Sc3Bi2Se [C2/m] | r²SCAN+rVV10 | DOS at the Fermi level 0.43 per eV per atom